Calculated properties

ωB97X-D3(BJ) predicts that gaseous Ru(tBu-dad) (name: (1,4-di-tert-butyl-1,4-diazabutadiene)ruthenium) (remark: a ground state's spin is unsure) has a Ru–N distance (center to ligand) of 1.891 Å and a N-Ru-N bond angle of 83 °. ωB97X-D3(BJ) gives an intermediate of the gas-phase ligand exchange Ru(Me-amd)2(CO)2 + AlH3 → RuH(Me-amd)(CO)2 + AlH2(Me-amd) (singlet, with both the old and the new bonds; Me-amd: N,N'-dimethylacetamidinate) a length of the Ru–N bond that is cleaved in the reaction of 2.16 Å, a MBO of the Ru–N bond that breaks in the reaction of 0.40, a length of the Al–H bond that is cleaved in the reaction of 1.73 Å, a MBO of the Al–H bond that breaks in the reaction of 0.40, a r(Ru–H) for the bond made in the reaction of 1.66 Å and a Mayer bond order of the new Ru–H bond made by the reaction of 0.54. ωB97X-D3(BJ) gives the reactant complex of the gas-phase reaction Ru(cyclo[CHCHCHCHN])(EtCp) + Si(OH)(OSiH3)3 → Ru(EtCp)(OH) + Si(OSiH3)3(cyclo[NCHCHCHCH]) (singlet; second reactant: a molecular model of a lone silanol; surface modeled: silica) a length of the Ru–N bond that is cleaved in the reaction of 2.17 Å, a MBO of the Ru–N bond that breaks in the reaction of 0.38, a length of the Si–O bond that is cleaved in the reaction of 1.61 Å, a MBO of the Si–O bond that breaks in the reaction of 1.34, a r(Ru–O) for the bond made in the reaction of 4.12 Å and a Mayer bond order of the new Ru–O bond made by the reaction of 0.00. ωB97X-D3(BJ) predicts that the transition state of the gas-phase reaction Ru(cyclo[CHCHCHCHN])(EtCp) + C6H5OH → Ru(OC6H5)(EtCp) + cyclo[CHCHCHCHNH] (singlet path; second reactant: a molecular model of a phenolic hydroxyl; surface modeled: an oxidised carbon mask, or a resist) has an interatomic distance R(Ru-N) of the cleaving bond of 2.86 Å, a bond order (Mayer) of the Ru–N bond undergoing cleavage of 0.04, an interatomic distance R(H-O) of the cleaving bond of 1.28 Å, a bond order (Mayer) of the H–O bond undergoing cleavage of 0.38, a distance between the Ru and O atoms of the bond being made of 2.22 Å and a Mayer bond order of the incipient Ru···O bond of 0.32.